{"compound": "ZnNb2", "space_group": "No. 140", "method": "HSE06", "remark": "doubtful: it includes the strain energy of another functional's geometry", "formation energy [eV/atom]": 0.05}
{"compound": "CuAgMnSbS4", "space_group": "I-4", "method": "HSE06", "formation energy [eV/atom]": -0.41}
{"compound": "Ti3Te2Se", "space_group": "No. 155", "method": "r2SCAN", "formation energy [eV/atom]": -0.86}
{"compound": "IrLiTe2", "space_group": "No. 166", "method": "LDA", "remark": "doubtful: it includes the strain energy of another functional's geometry", "formation energy [eV/atom]": -0.40}
{"compound": "Ba2Ir2RhAuB4", "space_group": "C222", "method": "r2SCAN+rVV10", "formation energy [eV/atom]": -0.36}
{"compound": "Ag2MgSr2Ba", "space_group": "No. 107", "method": "HSE06", "formation energy [eV/atom]": -0.15}
{"compound": "Zn4SSe2Te", "space_group": "No. 12", "method": "r2SCAN+SOC", "remark": "doubtful: it includes the strain energy of another functional's geometry", "formation energy [eV/atom]": -0.48}
{"compound": "ZnHgMg2Se4", "space_group": "No. 121", "method": "r2SCAN", "formation energy [eV/atom]": -1.00}
{"compound": "WIr2Si2", "space_group": "P-3m1", "method": "vdW-DF-cx", "formation energy [eV/atom]": -0.18}
{"compound": "Y2CuAgSn", "space_group": "Amm2", "method": "r2SCAN+SOC", "formation energy [eV/atom]": -0.50}
{"compound": "Zn4AuCu3", "space_group": "No. 123", "method": "r2SCAN+SOC", "formation energy [eV/atom]": -0.13}
{"compound": "In2V3TiC2", "space_group": "No. 156", "method": "optB88-vdW", "formation energy [eV/atom]": -0.47}
{"compound": "Al3Ni2Mo", "space_group": "No. 123", "method": "r2SCAN", "formation energy [eV/atom]": -0.49}
{"compound": "InBNAs", "space_group": "No. 160", "method": "PBEsol", "formation energy [eV/atom]": 0.16}
{"compound": "CaNa4Sb2", "space_group": "No. 166", "method": "MS-PBEl", "formation energy [eV/atom]": -0.56}
{"compound": "As4O2S2TeSe", "space_group": "No. 8", "method": "rVV10", "formation energy [eV/atom]": -0.45}